vacant O site in low-density amorphous InGaZnO4 (mass density 4.75 g/cm³), sample-averaged; r2SCAN + transition-state theory (remark: a learned potential made the glass; not checked against measurements); log10 of the defect's diffusivity in cm²/s (charge +2, at 100 °C): -21.9; log10 of the defect's diffusivity in cm²/s (charge +2, at 200 °C): -17.6; log10 of the defect's diffusivity in cm²/s (charge +2, at 300 °C): -14.7; log10 of the defect's diffusivity in cm²/s (charge +2, at 400 °C): -12.8